{"formula": "Sr2(ClO4)4·5H2O", "sg": "C2, monoclinic", "xc": "an optimally tuned hybrid (PBE-based)", "tuned share of exact exchange at short range [%]": 37.0, "spread of the Wannier function that it's tuned on [Å²]": 1.43}
{"formula": "LaCuOSe", "sg": "P4/nmm, tetragonal", "xc": "an optimally tuned hybrid (PBE-based)", "tuned share of exact exchange at short range [%]": 28.4, "spread of the Wannier function that it's tuned on [Å²]": 2.71}
{"formula": "AgAuF6", "sg": "Ia-3, cubic", "xc": "an optimally tuned hybrid (PBE-based)", "tuned share of exact exchange at short range [%]": 31.3, "spread of the Wannier function that it's tuned on [Å²]": 1.80}
{"formula": "TlAgS", "sg": "Pnma, orthorhombic", "xc": "an optimally tuned hybrid (PBE-based)", "tuned share of exact exchange at short range [%]": 17.3, "spread of the Wannier function that it's tuned on [Å²]": 3.38}
{"formula": "LaAuO2(SeO4)", "sg": "P-1, triclinic", "xc": "an optimally tuned hybrid (PBE-based)", "tuned share of exact exchange at short range [%]": 20.1, "spread of the Wannier function that it's tuned on [Å²]": 0.90}
{"formula": "K2PtTe2", "sg": "Immm, orthorhombic", "xc": "an optimally tuned hybrid (PBE-based)", "tuned share of exact exchange at short range [%]": 33.6, "spread of the Wannier function that it's tuned on [Å²]": 2.97}
{"formula": "Pb2O(SeO4)", "sg": "C2/m", "xc": "an optimally tuned hybrid (PBE-based)", "tuned share of exact exchange at short range [%]": 18.7, "spread of the Wannier function that it's tuned on [Å²]": 3.27}
{"formula": "Li2BaSiSe4", "sg": "Ama2, orthorhombic", "xc": "an optimally tuned hybrid (PBE-based)", "tuned share of exact exchange at short range [%]": 39.1, "spread of the Wannier function that it's tuned on [Å²]": 2.36}